First-principles data

Task: estimate the LAK on r2SCAN geometries result for a Zn atom (bonded to 5 O; to 4 O without the defect; 3.19 Å from the defect) at an O vacancy holding one H (charge +1; as H on metal; the missing O was bonded to 1 In, 2 Ga and 1 Zn; nearest metals Zn at 2.0 Å, Ga at 2.2 Å, In at 2.3 Å, Zn at 3.3 Å and Ga at 3.4 Å) in amorphous InGaZnO4 (remark: such values missed their lab check; a learned potential made the glass; includes a lasting rearrangement of the glass).
Answer: quadrupole coupling C_Q of ⁶⁷Zn 19.3 MHz